Simulation summary

According to r²SCAN+rVV10, a single Ru adatom on Cu(111) with Al in a quarter of its top layer (remark: this method missed its lab check on metal adatoms; functionals disagree on its spin; the added element's arrangement is assumed) has an atomic adsorption energy with respect to the isolated atom (negative means binding) of -3.749 eV.

According to PBEsol on rescaled r²SCAN geometries, an extra H atom in amorphous TiN (in one cell, at the highest saddle of the easiest endless path, with nearby atoms N 1.31, N 1.37, Ti 2.07, Ti 2.13, Ti 2.36, Ti 2.54, Ti 2.58 Å away, without zero-point energy) (remark: not checked against measurements; for H in metallic glasses such barriers are mostly above the measured ones; a learned potential made the glass) has an E_a,perm (per atom, vs. H2 gas) of 1.06 eV and an energy barrier to diffusion E_diff of 1.92 eV.